We ran transition-state theory with Eckart tunneling on PW6B95-D3(BJ)//ωB97X-D3(BJ) on the gas-phase protolysis GeCl4 + N2H4 → GeCl3NHNH2 + HCl (remark: the same calculation in ωB97M-V missed its lab check on rates) and found that its base-10 logarithm of the limiting high-pressure rate constant k∞ in cm³ molecule⁻¹ s⁻¹ at 100 °C is -21.8, its base-10 logarithm of the limiting high-pressure rate constant k∞ in cm³ molecule⁻¹ s⁻¹ at 200 °C is -20.2, its base-10 logarithm of the limiting high-pressure rate constant k∞ in cm³ molecule⁻¹ s⁻¹ at 300 °C is -19.1 and its base-10 logarithm of the limiting high-pressure rate constant k∞ in cm³ molecule⁻¹ s⁻¹ at 400 °C is -18.3.
We ran transition-state theory with Eckart tunneling on r2SCAN-D4//ωB97X-D3(BJ) on the gas-phase ligand exchange Ir(EtCp)(chd) + AlCl3 → Ir(chd)Cl + Al(EtCp)Cl2 (chd: 1,3-cyclohexadiene) (remark: not checked against measurements; in ωB97M-V at 300 °C it's limited by the products' separation, so only an upper bound) and found that its base-10 logarithm of the limiting high-pressure rate constant k∞ in cm³ molecule⁻¹ s⁻¹ at 100 °C is -27.3, its base-10 logarithm of the limiting high-pressure rate constant k∞ in cm³ molecule⁻¹ s⁻¹ at 200 °C is -23.2, its base-10 logarithm of the limiting high-pressure rate constant k∞ in cm³ molecule⁻¹ s⁻¹ at 300 °C is -20.6 and its base-10 logarithm of the limiting high-pressure rate constant k∞ in cm³ molecule⁻¹ s⁻¹ at 400 °C is -18.7.
We ran transition-state theory with Eckart tunneling on CCSD(T)//ωB97X-D3(BJ) on the bimolecular oxidative-addition reaction between Co(CO)3(g) and N2H4(g) producing Co(NH2)2(CO)3(g) (remark: the same calculation in ωB97M-V missed its lab check on rates; a large T1 diagnostic; may be far slower at low pressure; its basis overbinds saddles with such heavy atoms, so the barrier is probably too low) and found that its base-10 logarithm of the limiting high-pressure rate constant k∞ in cm³ molecule⁻¹ s⁻¹ at 100 °C is -19.8, its base-10 logarithm of the limiting high-pressure rate constant k∞ in cm³ molecule⁻¹ s⁻¹ at 200 °C is -18.9, its base-10 logarithm of the limiting high-pressure rate constant k∞ in cm³ molecule⁻¹ s⁻¹ at 300 °C is -18.2 and its base-10 logarithm of the limiting high-pressure rate constant k∞ in cm³ molecule⁻¹ s⁻¹ at 400 °C is -17.6.
We ran transition-state theory with Eckart tunneling on ωB97M-V//ωB97X-D3(BJ) on the gas-phase reaction Hf(CH3)2Cp2 + C6H5OH → Hf(OC6H5)(CH3)Cp2 + CH4 (second reactant: a molecular model of a phenolic hydroxyl; surface modeled: an oxidised carbon mask, or a resist) (remark: not checked against measurements) and found that its base-10 logarithm of the limiting high-pressure rate constant k∞ in cm³ molecule⁻¹ s⁻¹ at 100 °C is -20.4, its base-10 logarithm of the limiting high-pressure rate constant k∞ in cm³ molecule⁻¹ s⁻¹ at 200 °C is -19.8, its base-10 logarithm of the limiting high-pressure rate constant k∞ in cm³ molecule⁻¹ s⁻¹ at 300 °C is -19.3 and its base-10 logarithm of the limiting high-pressure rate constant k∞ in cm³ molecule⁻¹ s⁻¹ at 400 °C is -19.0.
When the gas-phase protolysis Ru(dmpd)2 + HCl → Ru(dmpd)Cl + Hdmpd (Hdmpd: 2,4-dimethyl-1,3-pentadiene, dmpd: 2,4-dimethylpentadienyl) is calculated with transition-state theory with Eckart tunneling on r2SCAN-D4//ωB97X-D3(BJ) (remark: the same calculation in ωB97M-V missed its lab check on rates), the base-10 logarithm of the limiting high-pressure rate constant k∞ in cm³ molecule⁻¹ s⁻¹ at 100 °C is -18.4, the base-10 logarithm of the limiting high-pressure rate constant k∞ in cm³ molecule⁻¹ s⁻¹ at 200 °C is -17.3, the base-10 logarithm of the limiting high-pressure rate constant k∞ in cm³ molecule⁻¹ s⁻¹ at 300 °C is -16.5 and the base-10 logarithm of the limiting high-pressure rate constant k∞ in cm³ molecule⁻¹ s⁻¹ at 400 °C is -16.0.
When the gas-phase ligand exchange Rh(CH2CHCH2)3 + SiH3N(CH3)2 → Rh(CH2CHCH2)2(N(CH3)2) + SiH3CH2CHCH2 is calculated with transition-state theory with Eckart tunneling on PW6B95-D3(BJ)//ωB97X-D3(BJ) (remark: not checked against measurements), the base-10 logarithm of the limiting high-pressure rate constant k∞ in cm³ molecule⁻¹ s⁻¹ at 100 °C is -33.8, the base-10 logarithm of the limiting high-pressure rate constant k∞ in cm³ molecule⁻¹ s⁻¹ at 200 °C is -30.4, the base-10 logarithm of the limiting high-pressure rate constant k∞ in cm³ molecule⁻¹ s⁻¹ at 300 °C is -28.1 and the base-10 logarithm of the limiting high-pressure rate constant k∞ in cm³ molecule⁻¹ s⁻¹ at 400 °C is -26.4.
When the gas-phase reaction HfI4 + Si(NH2)4 → Hf(NHSi(NH2)3)I3 + HI (second reactant: a molecular model of an amino group; surface modeled: silicon nitride) is calculated with transition-state theory with Eckart tunneling on r2SCAN-D4//ωB97X-D3(BJ) (remark: not checked against measurements; the pair has a much lower bound form, so the molecule may stay on the site instead; another of the model's groups binds in the highest saddle, which may lie too low; overstated, as the saddle lies below the reactants; the pair may be trapped as a complex), the base-10 logarithm of the limiting high-pressure rate constant k∞ in cm³ molecule⁻¹ s⁻¹ at 100 °C is -14.2, the base-10 logarithm of the limiting high-pressure rate constant k∞ in cm³ molecule⁻¹ s⁻¹ at 200 °C is -14.4, the base-10 logarithm of the limiting high-pressure rate constant k∞ in cm³ molecule⁻¹ s⁻¹ at 300 °C is -14.4 and the base-10 logarithm of the limiting high-pressure rate constant k∞ in cm³ molecule⁻¹ s⁻¹ at 400 °C is -14.5.
When the ligand-exchange pathway from GeCl4 + Zn(C2H5)2 to GeCl3CH2CH3 + Zn(C2H5)Cl in the gas phase is calculated with transition-state theory with Eckart tunneling on PBE0-D3(BJ)//ωB97X-D3(BJ) (remark: not checked against measurements), the base-10 logarithm of the limiting high-pressure rate constant k∞ in cm³ molecule⁻¹ s⁻¹ at 100 °C is -23.8, the base-10 logarithm of the limiting high-pressure rate constant k∞ in cm³ molecule⁻¹ s⁻¹ at 200 °C is -22.0, the base-10 logarithm of the limiting high-pressure rate constant k∞ in cm³ molecule⁻¹ s⁻¹ at 300 °C is -20.9 and the base-10 logarithm of the limiting high-pressure rate constant k∞ in cm³ molecule⁻¹ s⁻¹ at 400 °C is -20.0.
We ran transition-state theory with Eckart tunneling on ωB97M-V//ωB97X-D3(BJ) on the gas-phase oxidative addition Ru(chd)(CO)2 + SiH2Cl2 → Ru(SiH2Cl)(chd)Cl(CO)2 (chd: 1,3-cyclohexadiene) (remark: this method missed its lab check on rates; part of the path wasn't followed, so the barrier may be higher; overstated, as the saddle lies below the reactants; may be far slower at low pressure) and found that its base-10 logarithm of the limiting high-pressure rate constant k∞ in cm³ molecule⁻¹ s⁻¹ at 100 °C is -14.0, its base-10 logarithm of the limiting high-pressure rate constant k∞ in cm³ molecule⁻¹ s⁻¹ at 200 °C is -14.5, its base-10 logarithm of the limiting high-pressure rate constant k∞ in cm³ molecule⁻¹ s⁻¹ at 300 °C is -14.7 and its base-10 logarithm of the limiting high-pressure rate constant k∞ in cm³ molecule⁻¹ s⁻¹ at 400 °C is -14.9.
When the gas-phase reaction Si(CH3)3(NHSi(CH3)3) + cyclo[NHSiH2NHSiH2] → Si(CH3)3(cyclo[NSiH2NHSiH2]) + Si(CH3)3(NH2) (second reactant: a molecular model of a silazane ring of two Si; surface modeled: silicon nitride) is calculated with transition-state theory with Eckart tunneling on ωB97M-V//ωB97X-D3(BJ) (remark: not checked against measurements; a structure keeps a stray imaginary mode), the base-10 logarithm of the limiting high-pressure rate constant k∞ in cm³ molecule⁻¹ s⁻¹ at 100 °C is -36.5, the base-10 logarithm of the limiting high-pressure rate constant k∞ in cm³ molecule⁻¹ s⁻¹ at 200 °C is -32.3, the base-10 logarithm of the limiting high-pressure rate constant k∞ in cm³ molecule⁻¹ s⁻¹ at 300 °C is -29.5 and the base-10 logarithm of the limiting high-pressure rate constant k∞ in cm³ molecule⁻¹ s⁻¹ at 400 °C is -27.6.
When the gas-phase protolysis Ru(C2H5)Cp(CO)2 + H2O2 → Ru(OOH)Cp(CO)2 + C2H6 is calculated with transition-state theory with Eckart tunneling on PBE0-D3(BJ)//ωB97X-D3(BJ) (remark: the same calculation in ωB97M-V missed its lab check on rates), the base-10 logarithm of the limiting high-pressure rate constant k∞ in cm³ molecule⁻¹ s⁻¹ at 100 °C is -40.7, the base-10 logarithm of the limiting high-pressure rate constant k∞ in cm³ molecule⁻¹ s⁻¹ at 200 °C is -35.2, the base-10 logarithm of the limiting high-pressure rate constant k∞ in cm³ molecule⁻¹ s⁻¹ at 300 °C is -31.6 and the base-10 logarithm of the limiting high-pressure rate constant k∞ in cm³ molecule⁻¹ s⁻¹ at 400 °C is -29.0.
When the homogeneous gas-phase protolytic reaction between TaF5 and HI producing TaF4I and HF is calculated with transition-state theory with Eckart tunneling on PW6B95-D3(BJ)//ωB97X-D3(BJ) (remark: the same calculation in ωB97M-V missed its lab check on rates), the base-10 logarithm of the limiting high-pressure rate constant k∞ in cm³ molecule⁻¹ s⁻¹ at 100 °C is -18.7, the base-10 logarithm of the limiting high-pressure rate constant k∞ in cm³ molecule⁻¹ s⁻¹ at 200 °C is -17.5, the base-10 logarithm of the limiting high-pressure rate constant k∞ in cm³ molecule⁻¹ s⁻¹ at 300 °C is -16.7 and the base-10 logarithm of the limiting high-pressure rate constant k∞ in cm³ molecule⁻¹ s⁻¹ at 400 °C is -16.1.
When the gas-phase ligand exchange SnCl4 + Si2H6 → SnHCl3 + SiH3SiH2Cl is calculated with transition-state theory with Eckart tunneling on r2SCAN-D4//ωB97X-D3(BJ) (remark: not checked against measurements), the base-10 logarithm of the limiting high-pressure rate constant k∞ in cm³ molecule⁻¹ s⁻¹ at 100 °C is -30.0, the base-10 logarithm of the limiting high-pressure rate constant k∞ in cm³ molecule⁻¹ s⁻¹ at 200 °C is -26.6, the base-10 logarithm of the limiting high-pressure rate constant k∞ in cm³ molecule⁻¹ s⁻¹ at 300 °C is -24.3 and the base-10 logarithm of the limiting high-pressure rate constant k∞ in cm³ molecule⁻¹ s⁻¹ at 400 °C is -22.7.
When the bimolecular oxidative-addition reaction between Ru(CO)4(g) and CH3CH2I(g) producing Ru(C2H5)I(CO)4(g) is calculated with transition-state theory with Eckart tunneling on r2SCAN-D4//ωB97X-D3(BJ) (remark: the same calculation in ωB97M-V missed its lab check on rates; may be far slower at low pressure; backside and radical paths weren't searched), the base-10 logarithm of the limiting high-pressure rate constant k∞ in cm³ molecule⁻¹ s⁻¹ at 100 °C is -21.3, the base-10 logarithm of the limiting high-pressure rate constant k∞ in cm³ molecule⁻¹ s⁻¹ at 200 °C is -20.0, the base-10 logarithm of the limiting high-pressure rate constant k∞ in cm³ molecule⁻¹ s⁻¹ at 300 °C is -19.2 and the base-10 logarithm of the limiting high-pressure rate constant k∞ in cm³ molecule⁻¹ s⁻¹ at 400 °C is -18.6.
We ran transition-state theory with Eckart tunneling on PW6B95-D3(BJ)//ωB97X-D3(BJ) on the gas-phase reaction HfCp2Cl2 + HOSiH2OSiH2OH → Hf(OSiH2OSiH2OH)Cp2Cl + HCl (path: proton relay through the neighboring OH; second reactant: a molecular model of a pair of neighbouring silanols; surface modeled: silica) (remark: not checked against measurements; the direct proton transfer may be lower) and found that its base-10 logarithm of the limiting high-pressure rate constant k∞ in cm³ molecule⁻¹ s⁻¹ at 100 °C is -20.0, its base-10 logarithm of the limiting high-pressure rate constant k∞ in cm³ molecule⁻¹ s⁻¹ at 200 °C is -19.5, its base-10 logarithm of the limiting high-pressure rate constant k∞ in cm³ molecule⁻¹ s⁻¹ at 300 °C is -19.2 and its base-10 logarithm of the limiting high-pressure rate constant k∞ in cm³ molecule⁻¹ s⁻¹ at 400 °C is -19.0.
We ran transition-state theory with Eckart tunneling on PW6B95-D3(BJ)//ωB97X-D3(BJ) on the gas-phase reaction MoOF4 + Si(NH2)(OSiH3)3 → MoO(NHSi(OSiH3)3)F3 + HF (second reactant: a molecular model of an amino group on oxide; surface modeled: silicon oxynitride) (remark: not checked against measurements) and found that its base-10 logarithm of the limiting high-pressure rate constant k∞ in cm³ molecule⁻¹ s⁻¹ at 100 °C is -18.8, its base-10 logarithm of the limiting high-pressure rate constant k∞ in cm³ molecule⁻¹ s⁻¹ at 200 °C is -18.2, its base-10 logarithm of the limiting high-pressure rate constant k∞ in cm³ molecule⁻¹ s⁻¹ at 300 °C is -17.8 and its base-10 logarithm of the limiting high-pressure rate constant k∞ in cm³ molecule⁻¹ s⁻¹ at 400 °C is -17.5.
When the gas-phase protolysis SiH(CH3)3 + CH3OH → Si(CH3)3(OCH3) + H2 is calculated with transition-state theory with Eckart tunneling on r2SCAN-D4//ωB97X-D3(BJ) (remark: the same calculation in ωB97M-V missed its lab check on rates), the base-10 logarithm of the limiting high-pressure rate constant k∞ in cm³ molecule⁻¹ s⁻¹ at 100 °C is -32.1, the base-10 logarithm of the limiting high-pressure rate constant k∞ in cm³ molecule⁻¹ s⁻¹ at 200 °C is -28.3, the base-10 logarithm of the limiting high-pressure rate constant k∞ in cm³ molecule⁻¹ s⁻¹ at 300 °C is -25.8 and the base-10 logarithm of the limiting high-pressure rate constant k∞ in cm³ molecule⁻¹ s⁻¹ at 400 °C is -24.0.
We ran transition-state theory with Eckart tunneling on ωB97M-V//ωB97X-D3(BJ) on the gas-phase protolysis Mo(N(CH3)2)4 + CH3OH → Mo(N(CH3)2)3(CH3O) + HN(CH3)2 (remark: this method missed its lab check on rates) and found that its base-10 logarithm of the limiting high-pressure rate constant k∞ in cm³ molecule⁻¹ s⁻¹ at 100 °C is -16.2, its base-10 logarithm of the limiting high-pressure rate constant k∞ in cm³ molecule⁻¹ s⁻¹ at 200 °C is -15.8, its base-10 logarithm of the limiting high-pressure rate constant k∞ in cm³ molecule⁻¹ s⁻¹ at 300 °C is -15.5 and its base-10 logarithm of the limiting high-pressure rate constant k∞ in cm³ molecule⁻¹ s⁻¹ at 400 °C is -15.3.
We ran transition-state theory with Eckart tunneling on ωB97M-V//ωB97X-D3(BJ) on the gas-phase ligand exchange Pt(CH3)3Cp + SiH2Cl2 → Pt(CH3)2CpCl + SiH2ClCH3 (remark: not checked against measurements; part of the path wasn't followed, so the barrier may be higher) and found that its base-10 logarithm of the limiting high-pressure rate constant k∞ in cm³ molecule⁻¹ s⁻¹ at 100 °C is -40.0, its base-10 logarithm of the limiting high-pressure rate constant k∞ in cm³ molecule⁻¹ s⁻¹ at 200 °C is -35.0, its base-10 logarithm of the limiting high-pressure rate constant k∞ in cm³ molecule⁻¹ s⁻¹ at 300 °C is -31.6 and its base-10 logarithm of the limiting high-pressure rate constant k∞ in cm³ molecule⁻¹ s⁻¹ at 400 °C is -29.3.
We ran transition-state theory with Eckart tunneling on ωB97M-V//ωB97X-D3(BJ) on the silyl-transfer reaction SiHCl3 + Si2H6 → SiH3SiHCl2 + SiH3Cl in the gas phase (remark: not checked against measurements) and found that its base-10 logarithm of the limiting high-pressure rate constant k∞ in cm³ molecule⁻¹ s⁻¹ at 100 °C is -49.0, its base-10 logarithm of the limiting high-pressure rate constant k∞ in cm³ molecule⁻¹ s⁻¹ at 200 °C is -41.7, its base-10 logarithm of the limiting high-pressure rate constant k∞ in cm³ molecule⁻¹ s⁻¹ at 300 °C is -36.9 and its base-10 logarithm of the limiting high-pressure rate constant k∞ in cm³ molecule⁻¹ s⁻¹ at 400 °C is -33.5.
When the gas-phase reaction SiCl3(CH2CH2CH3) + SiF(OSiH3)3 → SiFCl2(CH2CH2CH3) + SiCl(OSiH3)3 (second reactant: a molecular model of a fluoride; surface modeled: silica) is calculated with transition-state theory with Eckart tunneling on ωB97M-V//ωB97X-D3(BJ) (remark: not checked against measurements), the base-10 logarithm of the limiting high-pressure rate constant k∞ in cm³ molecule⁻¹ s⁻¹ at 100 °C is -39.3, the base-10 logarithm of the limiting high-pressure rate constant k∞ in cm³ molecule⁻¹ s⁻¹ at 200 °C is -34.5, the base-10 logarithm of the limiting high-pressure rate constant k∞ in cm³ molecule⁻¹ s⁻¹ at 300 °C is -31.4 and the base-10 logarithm of the limiting high-pressure rate constant k∞ in cm³ molecule⁻¹ s⁻¹ at 400 °C is -29.1.
When the MoO2F + HF abstraction channel of the gas-phase H + MoO2F2 reaction is calculated with transition-state theory with Eckart tunneling on CCSD(T)//ωB97X-D3(BJ) (remark: not checked against measurements; its basis overbinds saddles with such heavy atoms, so the barrier is probably too low), the base-10 logarithm of the limiting high-pressure rate constant k∞ in cm³ molecule⁻¹ s⁻¹ at 100 °C is -19.1, the base-10 logarithm of the limiting high-pressure rate constant k∞ in cm³ molecule⁻¹ s⁻¹ at 200 °C is -17.4, the base-10 logarithm of the limiting high-pressure rate constant k∞ in cm³ molecule⁻¹ s⁻¹ at 300 °C is -16.2 and the base-10 logarithm of the limiting high-pressure rate constant k∞ in cm³ molecule⁻¹ s⁻¹ at 400 °C is -15.3.
We ran transition-state theory with Eckart tunneling on r2SCAN-D4//ωB97X-D3(BJ) on the ligand-exchange pathway from Co(CH2CHCH2)(CO)3 + SiH2Cl2 to CoCl(CO)3 + SiH2ClCH2CHCH2 in the gas phase (remark: not checked against measurements; needs a change of spin, so may be far slower) and found that its log10 k (k in cm³ molecule⁻¹ s⁻¹, 100 °C, triplet path, high-pressure limit) is -38.6, its log10 k (k in cm³ molecule⁻¹ s⁻¹, 200 °C, triplet path, high-pressure limit) is -33.3, its log10 k (k in cm³ molecule⁻¹ s⁻¹, 300 °C, triplet path, high-pressure limit) is -29.8 and its log10 k (k in cm³ molecule⁻¹ s⁻¹, 400 °C, triplet path, high-pressure limit) is -27.3.
We ran transition-state theory with Eckart tunneling on PBE0-D3(BJ)//ωB97X-D3(BJ) on the gas-phase reaction HfI4 + Si(NH2)(OSiH3)3 → Hf(NHSi(OSiH3)3)I3 + HI (second reactant: a molecular model of an amino group on oxide; surface modeled: silicon oxynitride) (remark: not checked against measurements; the pair has a much lower bound form, so the molecule may stay on the site instead; another of the model's groups binds in the highest saddle, which may lie too low) and found that its base-10 logarithm of the limiting high-pressure rate constant k∞ in cm³ molecule⁻¹ s⁻¹ at 100 °C is -19.9, its base-10 logarithm of the limiting high-pressure rate constant k∞ in cm³ molecule⁻¹ s⁻¹ at 200 °C is -19.3, its base-10 logarithm of the limiting high-pressure rate constant k∞ in cm³ molecule⁻¹ s⁻¹ at 300 °C is -18.9 and its base-10 logarithm of the limiting high-pressure rate constant k∞ in cm³ molecule⁻¹ s⁻¹ at 400 °C is -18.6.
When the homogeneous gas-phase protolytic reaction between Pt(CH3)2(CO)2 and HCl producing Pt(CH3)Cl(CO)2 and CH4 is calculated with transition-state theory with Eckart tunneling on CCSD(T)//ωB97X-D3(BJ) (remark: the same calculation in ωB97M-V missed its lab check on rates; its basis overbinds saddles with such heavy atoms, so the barrier is probably too low), the base-10 logarithm of the limiting high-pressure rate constant k∞ in cm³ molecule⁻¹ s⁻¹ at 100 °C is -26.1, the base-10 logarithm of the limiting high-pressure rate constant k∞ in cm³ molecule⁻¹ s⁻¹ at 200 °C is -23.4, the base-10 logarithm of the limiting high-pressure rate constant k∞ in cm³ molecule⁻¹ s⁻¹ at 300 °C is -21.6 and the base-10 logarithm of the limiting high-pressure rate constant k∞ in cm³ molecule⁻¹ s⁻¹ at 400 °C is -20.3.
When the gas-phase ligand exchange SiH(CH3)3 + Zn(C2H5)2 → Si(CH2CH3)(CH3)3 + ZnH(C2H5) is calculated with transition-state theory with Eckart tunneling on r2SCAN-D4//ωB97X-D3(BJ) (remark: not checked against measurements), the base-10 logarithm of the limiting high-pressure rate constant k∞ in cm³ molecule⁻¹ s⁻¹ at 100 °C is -33.8, the base-10 logarithm of the limiting high-pressure rate constant k∞ in cm³ molecule⁻¹ s⁻¹ at 200 °C is -30.0, the base-10 logarithm of the limiting high-pressure rate constant k∞ in cm³ molecule⁻¹ s⁻¹ at 300 °C is -27.4 and the base-10 logarithm of the limiting high-pressure rate constant k∞ in cm³ molecule⁻¹ s⁻¹ at 400 °C is -25.6.
When the ligand-exchange pathway from BCl3 + Al(C2H5)3 to BCl2CH2CH3 + Al(C2H5)2Cl in the gas phase is calculated with transition-state theory with Eckart tunneling on PBE0-D3(BJ)//ωB97X-D3(BJ) (remark: not checked against measurements; overstated, as the saddle lies below the reactants), the base-10 logarithm of the limiting high-pressure rate constant k∞ in cm³ molecule⁻¹ s⁻¹ at 100 °C is -14.9, the base-10 logarithm of the limiting high-pressure rate constant k∞ in cm³ molecule⁻¹ s⁻¹ at 200 °C is -14.9, the base-10 logarithm of the limiting high-pressure rate constant k∞ in cm³ molecule⁻¹ s⁻¹ at 300 °C is -14.9 and the base-10 logarithm of the limiting high-pressure rate constant k∞ in cm³ molecule⁻¹ s⁻¹ at 400 °C is -14.9.
We ran transition-state theory with Eckart tunneling on PW6B95-D3(BJ)//ωB97X-D3(BJ) on the gas-phase reaction HF + SiCl(OSiH3)3 → HCl + SiF(OSiH3)3 (second reactant: a molecular model of a chloride; surface modeled: silica) (remark: not checked against measurements) and found that its base-10 logarithm of the limiting high-pressure rate constant k∞ in cm³ molecule⁻¹ s⁻¹ at 100 °C is -29.8, its base-10 logarithm of the limiting high-pressure rate constant k∞ in cm³ molecule⁻¹ s⁻¹ at 200 °C is -26.5, its base-10 logarithm of the limiting high-pressure rate constant k∞ in cm³ molecule⁻¹ s⁻¹ at 300 °C is -24.3 and its base-10 logarithm of the limiting high-pressure rate constant k∞ in cm³ molecule⁻¹ s⁻¹ at 400 °C is -22.7.
We ran transition-state theory with Eckart tunneling on PBE0-D3(BJ)//ωB97X-D3(BJ) on the gas-phase reaction HfCpCl3 + B(OH)(OSiH3)2 → Hf(OB(OSiH3)2)CpCl2 + HCl (second reactant: a molecular model of boron's hydroxyl; surface modeled: silica) (remark: not checked against measurements) and found that its base-10 logarithm of the limiting high-pressure rate constant k∞ in cm³ molecule⁻¹ s⁻¹ at 100 °C is -19.4, its base-10 logarithm of the limiting high-pressure rate constant k∞ in cm³ molecule⁻¹ s⁻¹ at 200 °C is -18.8, its base-10 logarithm of the limiting high-pressure rate constant k∞ in cm³ molecule⁻¹ s⁻¹ at 300 °C is -18.4 and its base-10 logarithm of the limiting high-pressure rate constant k∞ in cm³ molecule⁻¹ s⁻¹ at 400 °C is -18.1.
We ran transition-state theory with Eckart tunneling on r2SCAN-D4//ωB97X-D3(BJ) on gas-phase protolytic ligand exchange between PtCl2(CO)2 and CH3CH(CH3)OH forming Pt(CH3CH(CH3)O)Cl(CO)2 and HCl (remark: the same calculation in ωB97M-V missed its lab check on rates) and found that its base-10 logarithm of the limiting high-pressure rate constant k∞ in cm³ molecule⁻¹ s⁻¹ at 100 °C is -28.4, its base-10 logarithm of the limiting high-pressure rate constant k∞ in cm³ molecule⁻¹ s⁻¹ at 200 °C is -25.7, its base-10 logarithm of the limiting high-pressure rate constant k∞ in cm³ molecule⁻¹ s⁻¹ at 300 °C is -24.0 and its base-10 logarithm of the limiting high-pressure rate constant k∞ in cm³ molecule⁻¹ s⁻¹ at 400 °C is -22.7.
We ran transition-state theory with Eckart tunneling on PBE0-D3(BJ)//ωB97X-D3(BJ) on the bimolecular oxidative-addition reaction between CuCl(g) and CH3CH2I(g) producing Cu(C2H5)ClI(g) (remark: the same calculation in ωB97M-V missed its lab check on rates; a lower saddle may exist; needs a change of spin, so may be far slower; may be far slower at low pressure; the pair may be trapped as a complex; a path in another spin may be far faster; backside and radical paths weren't searched) and found that its log10 k (k in cm³ molecule⁻¹ s⁻¹, 100 °C, triplet path, high-pressure limit) is -34.2, its log10 k (k in cm³ molecule⁻¹ s⁻¹, 200 °C, triplet path, high-pressure limit) is -29.7, its log10 k (k in cm³ molecule⁻¹ s⁻¹, 300 °C, triplet path, high-pressure limit) is -26.7 and its log10 k (k in cm³ molecule⁻¹ s⁻¹, 400 °C, triplet path, high-pressure limit) is -24.5.
When the gas-phase abstraction Ru(PhEt)(chd) + OH → Ru(cyclo[CH2CHCHCHCHCH])(PhEt) + H2O (PhEt: ethylbenzene, chd: 1,3-cyclohexadiene) is calculated with transition-state theory with Eckart tunneling on ωB97M-V//ωB97X-D3(BJ) (remark: not checked against measurements; in ωB97M-V at 300 °C it's limited by collisions, so only an upper bound; part of the path wasn't followed, so the barrier may be higher; overstated, as the saddle lies below the reactants), the base-10 logarithm of the limiting high-pressure rate constant k∞ in cm³ molecule⁻¹ s⁻¹ at 100 °C is -9.3, the base-10 logarithm of the limiting high-pressure rate constant k∞ in cm³ molecule⁻¹ s⁻¹ at 200 °C is -9.2, the base-10 logarithm of the limiting high-pressure rate constant k∞ in cm³ molecule⁻¹ s⁻¹ at 300 °C is -9.3 and the base-10 logarithm of the limiting high-pressure rate constant k∞ in cm³ molecule⁻¹ s⁻¹ at 400 °C is -9.5.